Computed values

Nd6Fe2Ga (Immm) / r²SCAN / shear modulus 19 GPa / modulus of elasticity 50 GPa
(ClO2F)2·HF (P1) / r2SCAN+rVV10 / shear modulus 5 GPa / modulus of elasticity 12 GPa
Bi2Te2O7 (C2/m) / r²SCAN / shear modulus 21 GPa / modulus of elasticity 52 GPa
Cu2ZnSi4CO12F2 (P-1) / r2SCAN+U+rVV10 / shear modulus 28.5 GPa / modulus of elasticity 72.5 GPa
CaFe3Ti4O12 (Im-3) / r2SCAN+U / shear modulus 113 GPa / modulus of elasticity 288 GPa
L10 NiCu / r²SCAN / shear modulus 71 GPa / modulus of elasticity 189 GPa [lab value: Cu0.5Ni0.5 (alloy, Fm-3m): Young's modulus = 200 GPa (film, homogeneous annealed foil, (111) texture, in-plane, microtensile test)]
Y2ScZrO5N (P21) / r²SCAN / shear modulus 79 GPa / modulus of elasticity 207 GPa
V3CS2 (R-3m) / r²SCAN / shear modulus 89 GPa / modulus of elasticity 222 GPa
Fe3AsO6 (R3) / r2SCAN+U / shear modulus 12 GPa / modulus of elasticity 32 GPa
Pd13S2 (P-1) / r²SCAN / shear modulus 23 GPa / modulus of elasticity 65 GPa
OsSbSe (P2_1) / r2SCAN+rVV10 / shear modulus 95 GPa / modulus of elasticity 233 GPa
Mn5Fe2S8 (Cm) / r²SCAN / shear modulus 17 GPa / modulus of elasticity 45 GPa
CuCd3O4 (P-4m2) / r2SCAN+U / shear modulus 28 GPa / modulus of elasticity 77 GPa
FeCo2Ga4 (P4/mmm) / r²SCAN / shear modulus 82 GPa / modulus of elasticity 201 GPa
Co2RhPd2 (I4/mmm) / r²SCAN / shear modulus 84 GPa / modulus of elasticity 221 GPa
LuTaRu4Sn2 (P4/mmm) / r²SCAN / shear modulus 116 GPa / modulus of elasticity 293 GPa
monoclinic TiO (C2/m) / r2SCAN+U / shear modulus 110 GPa / modulus of elasticity 275 GPa
MgB2C2 (Pnnm) / r²SCAN / shear modulus 190 GPa / modulus of elasticity 451 GPa
ordered Na0.5Li1.5MoTcO6 (Pn-3) / r²SCAN / shear modulus 108 GPa / modulus of elasticity 264 GPa
Sr2ScCrAsO3 (P4/nmm) / r²SCAN / shear modulus 49.8 GPa / modulus of elasticity 126 GPa
BaBe4O5 (C2) / r²SCAN / shear modulus 86 GPa / modulus of elasticity 217 GPa
YMnC2 (Amm2) / GGA-PBEsol / shear modulus 88 GPa / modulus of elasticity 224 GPa
YFe2Ge2 (I4/mmm) / GGA-PBEsol / shear modulus 66 GPa / modulus of elasticity 171 GPa
RbLuGeTeO7 (Ima2) / GGA-PBEsol / shear modulus 77 GPa / modulus of elasticity 198 GPa